DFT results

According to MACE-MPA-0+D3(BJ) (machine-learned potential), GeCSi2O8 (space group P3) has a mean atomic volume of 14 Å³ per atom.
At the vdW-DF-cx level, AlBN2 (space group P-6m2) shows a mean atomic volume of 12 Å³ per atom.
According to PBE, SnGeSi (space group Cm) (under biaxial strain of +1.6% in the (001) plane) has a mean atomic volume of 27 Å³ per atom.
At the PBE level, titanium vanadium oxide (TiVO4) (space group P21/c) (uniaxially strained by -2.4% along [100]) shows a mean atomic volume of 10 Å³ per atom.
At the rVV10 level, Ti2Si4C5 (space group R-3m) shows a mean atomic volume of 11 Å³ per atom.
According to PBEsol, gold tin antimonide (AuSn8Sb) (space group C222) (under biaxial strain of +1.5% in the (001) plane) has a mean atomic volume of 28 Å³ per atom.
According to PBEsol, cadmium gallium oxide (Cd3Ga2O6) (space group R3m) (uniaxially strained by -1.5% along [11-20]) has a mean atomic volume of 13 Å³ per atom.
At the PET-OMAD-S (machine-learned potential) level, titanium germanide (TiGe) (space group P63/mmc) shows a mean atomic volume of 21 Å³ per atom.
According to PET-OMat-S (machine-learned potential), the Co-Ag-Cu compound CoAg2Cu (space group R3m) has a mean atomic volume of 15 Å³ per atom.
At the MACE-MPA-0 (machine-learned potential) level, Ti3MoRuCo (space group P4mm) (+1% biaxial strain in the (001) plane) shows a mean atomic volume of 15 Å³ per atom.
According to LDA, CuPt-ordered InGaP2 (space group R3m) has a mean atomic volume of 22 Å³ per atom.
At the LDA level, ordered SnS0.5Te0.5 (space group R-3m) shows a mean atomic volume of 27 Å³ per atom.